Calculated properties

Be2ZnCdTe4 in Pc by SevenNet-0 (machine-learned potential) => G_Hill 15.06 GPa, Hill Young's modulus EH 40.77 GPa, polycrystalline Poisson's ratio ν (Hill average) 0.354, vL (polycrystal) 3.530 km s⁻¹, polycrystalline shear wave velocity 1.678 km s⁻¹, θD^el 186.4 K
B2 CoGa in Pm-3m, at 3 GPa by PET-OMAD-S (machine-learned potential) => G_Hill 65.76 GPa, Hill Young's modulus EH 177.4 GPa, second-order elastic constant C11 231.2 GPa, second-order elastic constant C12 178.1 GPa, second-order elastic constant C44 118.7 GPa, polycrystalline Poisson's ratio ν (Hill average) 0.349
orthorhombic Mo2NbZrN4 in Pmm2, orthorhombic by PET-OMat-S (machine-learned potential) => G_Hill 162.9 GPa, Hill Young's modulus EH 415.2 GPa, polycrystalline Poisson's ratio ν (Hill average) 0.274, vL (polycrystal) 7.897 km s⁻¹, polycrystalline shear wave velocity 4.406 km s⁻¹, θD^el 663.1 K
K2Ag2SeTe in P-6m2 by DFT-PBEsol => G_Hill 15.99 GPa, Hill Young's modulus EH 40.56 GPa, second-order elastic constant C11 82.22 GPa, second-order elastic constant C12 42.11 GPa, second-order elastic constant C13 12.00 GPa, second-order elastic constant C33 25.39 GPa
tetragonal Cd3HgTe4 in I-42m, tetragonal by DFT-PBEsol => G_Hill 14.07 GPa, Hill Young's modulus EH 37.94 GPa, second-order elastic constant C11 52.95 GPa, second-order elastic constant C12 36.05 GPa, second-order elastic constant C13 36.05 GPa
rhombohedral SnGeS3 in R-3, rhombohedral by rVV10 => G_Hill 15.63 GPa, Hill Young's modulus EH 41.00 GPa, second-order elastic constant C11 84.77 GPa, second-order elastic constant C12 46.23 GPa, second-order elastic constant C13 28.02 GPa
hexagonal ZnSrSb in P63/mmc, hexagonal by PET-OMAD-S (machine-learned potential) => G_Hill 17.98 GPa, Hill Young's modulus EH 47.22 GPa, second-order elastic constant C11 67.86 GPa, second-order elastic constant C12 43.70 GPa, second-order elastic constant C13 26.55 GPa, second-order elastic constant C33 56.65 GPa
hexagonal Ga3Cu2Y in P6/mmm, hexagonal by PET-MAD-S 1.6 (machine-learned potential) => G_Hill 48.91 GPa, Hill Young's modulus EH 123.1 GPa, second-order elastic constant C11 137.0 GPa, second-order elastic constant C12 50.60 GPa, second-order elastic constant C13 50.26 GPa, second-order elastic constant C33 197.1 GPa
hexagonal NiNb2 in P63/mmc, hexagonal by MACE-MPA-0 (machine-learned potential) => G_Hill 41.67 GPa, Hill Young's modulus EH 115.7 GPa, polycrystalline Poisson's ratio ν (Hill average) 0.388, vL (polycrystal) 5.149 km s⁻¹, polycrystalline shear wave velocity 2.205 km s⁻¹, θD^el 295.7 K
TaCoRh in C2/m by PET-OMat-S (machine-learned potential) => G_Hill 92.92 GPa, Hill Young's modulus EH 246.3 GPa, polycrystalline Poisson's ratio ν (Hill average) 0.325, vL (polycrystal) 5.157 km s⁻¹, polycrystalline shear wave velocity 2.625 km s⁻¹, θD^el 362.8 K
layered hexagonal MoMgN2 by PET-OMAD-S (machine-learned potential) => G_Hill 197.8 GPa, Hill Young's modulus EH 470.1 GPa, second-order elastic constant C11 546.6 GPa, second-order elastic constant C12 148.5 GPa, second-order elastic constant C13 84.42 GPa, second-order elastic constant C33 537.2 GPa
trigonal Ti2SiMoC4 in P3m1, trigonal by PET-OMat-S (machine-learned potential) => G_Hill 58.15 GPa, Hill Young's modulus EH 157.4 GPa, second-order elastic constant C11 264.7 GPa, second-order elastic constant C12 123.4 GPa, second-order elastic constant C13 134.4 GPa, second-order elastic constant C33 301.7 GPa
monoclinic CdTlFCl2 in P21/m, monoclinic by r2SCAN+rVV10 => G_Hill 9.00 GPa, Hill Young's modulus EH 23.49 GPa, polycrystalline Poisson's ratio ν (Hill average) 0.305
TiNb2Al in P42/mmc by MACE-MPA-0 (machine-learned potential) => G_Hill 64.25 GPa, Hill Young's modulus EH 166.7 GPa, second-order elastic constant C11 267.5 GPa, second-order elastic constant C12 76.92 GPa, second-order elastic constant C13 86.72 GPa, second-order elastic constant C33 205.0 GPa
Mg2AgZn3 in R-3m by PET-OMat-S (machine-learned potential) => G_Hill 35.28 GPa, Hill Young's modulus EH 90.20 GPa, second-order elastic constant C11 114.6 GPa, second-order elastic constant C12 41.04 GPa, second-order elastic constant C13 44.45 GPa, second-order elastic constant C33 121.9 GPa
cubic Li3SbO4 in P-43n, cubic by MACE-MPA-0 (machine-learned potential) => G_Hill 15.20 GPa, Hill Young's modulus EH 41.43 GPa, second-order elastic constant C11 112.5 GPa, second-order elastic constant C12 19.05 GPa, second-order elastic constant C44 5.46 GPa, Γ-point frequency of the computational cell's topmost phonon branch 743.0 1/cm
orthorhombic CuRu in Pmma, orthorhombic by DFT-PBEsol => G_Hill 79.58 GPa, Hill Young's modulus EH 214.5 GPa, polycrystalline Poisson's ratio ν (Hill average) 0.348, vL (polycrystal) 5.601 km s⁻¹, polycrystalline shear wave velocity 2.704 km s⁻¹, θD^el 389.3 K
orthorhombic Sn2Cu5Ag in Amm2, orthorhombic by MACE-MPA-0 (machine-learned potential) => G_Hill 27.18 GPa, Hill Young's modulus EH 74.46 GPa, polycrystalline Poisson's ratio ν (Hill average) 0.370, vL (polycrystal) 3.830 km s⁻¹, polycrystalline shear wave velocity 1.741 km s⁻¹, θD^el 235.1 K
monoclinic PbN3Cl in P21/m, monoclinic by DFT-PBEsol => G_Hill 20.72 GPa, Hill Young's modulus EH 54.11 GPa, polycrystalline Poisson's ratio ν (Hill average) 0.306, vL (polycrystal) 3.616 km s⁻¹, polycrystalline shear wave velocity 1.912 km s⁻¹
orthorhombic Na2KAs in Pmmn, orthorhombic by PET-OMat-S (machine-learned potential) => G_Hill 9.01 GPa, Hill Young's modulus EH 22.49 GPa, Γ-point frequency of the computational cell's topmost phonon branch 205.2 1/cm, polycrystalline Poisson's ratio ν (Hill average) 0.248, vL (polycrystal) 3.526 km s⁻¹, polycrystalline shear wave velocity 2.042 km s⁻¹
tetragonal CuScTe2 in P-421m, tetragonal by MACE-MPA-0 (machine-learned potential) => G_Hill 23.61 GPa, Hill Young's modulus EH 60.57 GPa, second-order elastic constant C11 67.18 GPa, second-order elastic constant C12 36.16 GPa, second-order elastic constant C13 36.06 GPa, second-order elastic constant C33 66.79 GPa
trigonal WGaCN in P3m1, trigonal by PET-OMat-S (machine-learned potential) => G_Hill 55.38 GPa, Hill Young's modulus EH 150.9 GPa, second-order elastic constant C11 258.2 GPa, second-order elastic constant C12 135.2 GPa, second-order elastic constant C13 120.3 GPa, second-order elastic constant C33 398.1 GPa
Al2GeTe in I-42d by PET-MAD-S 1.6 (machine-learned potential) => G_Hill 31.83 GPa, Hill Young's modulus EH 80.44 GPa, second-order elastic constant C11 83.59 GPa, second-order elastic constant C12 42.57 GPa, second-order elastic constant C13 42.89 GPa, second-order elastic constant C33 86.93 GPa
monoclinic HfLi2Na2O4 in C2/m, monoclinic by MACE-MPA-0 (machine-learned potential) => G_Hill 40.74 GPa, Hill Young's modulus EH 101.5 GPa, polycrystalline Poisson's ratio ν (Hill average) 0.245, vL (polycrystal) 5.175 km s⁻¹, polycrystalline shear wave velocity 3.007 km s⁻¹, θD^el 429.4 K